Simulation summary

According to HSE, BaSe2 in C2/c has a calculated minimum vertical gap between the valence and conduction bands of 1.72 eV and a calculated energy gap including spin-orbit interaction of 1.59 eV. According to r²SCAN, Ti2IrAl3 in P63/mmc (no spin) has a cell volume per atom of 15 Å^3/atom. At the r²SCAN level, RbNaTiO3 in C2/c shows a net magnetic moment μ of 0.0 Bohr magnetons per atom. According to r²SCAN, MnP in Pnma has a heat of formation of -0.6 eV/atom. As measured, it has a formation enthalpy of -27 kcal/mol (298 K). At the r²SCAN level, CdAs2O6 in P-31m shows a bulk modulus of 152 GPa. According to r²SCAN, Nd2FeCo17Si8 in Fmmm has a bulk modulus of 192 GPa. At the r²SCAN level, Mg4Ag2Ga5 (100) in P2/m shows a surface energy γ of 0.8 J m⁻². According to r²SCAN, Ba4Zr3O10 in I4/mmm has a density of 6.10 g cm⁻³, an energy above the convex hull of competing phases of 0 meV per atom and an E_coh per atom of 6.65 eV/atom. At the HSE level, CsTbSe4 in P4/nbm (remark: 4f levels left out) shows a calculated bandgap energy of 1.3 eV. According to r2SCANh, Cu16Zn8ZrSi7S32 in Cm has a calculated energy gap including spin-orbit interaction of 2.40 eV, a density of 4.06 g cm⁻³ and an energy above the convex hull of competing phases of 15 meV per atom. At the r²SCAN level, SnGe2O6 in C2/c shows a calculated bandgap energy of 3.0 eV. At the r2SCAN+rVV10 level, ScTi2N2 (103) in Immm shows a surface energy γ of 1.8 J m⁻². According to HSE06, as a correction to r2SCAN+rVV10, Gd2WO6 (120) in P212121 has an ionisation potential at the HSE06 level of 7.79 eV and a depth of the HSE06 conduction band edge below the vacuum level at the most stable surface of 2.84 eV. According to GGA-PBEsol, CaNi4B in P6/mmm has a calculated bandgap energy of 0.0 eV. According to r2SCAN+rVV10, Ba3CuAg in C2/m has an interlayer sliding barrier of 5.52 meV/Å^2 and a barrier height for layer gliding (at the higher-barrier gap where there are two) of 5.52 meV/Å^2. At the a search for surface states (r2SCAN) level, orthorhombic ZnSiN2 in Pna21 (remark: may differ on a face or cut of like energy) shows a calculated intrusion of empty surface bands into the bulk gap of 0.59 eV, a calculated energy by which filled surface states extend into the bandgap of 0.79 eV and a calculated total extent of surface states into the band gap of 1.37 eV.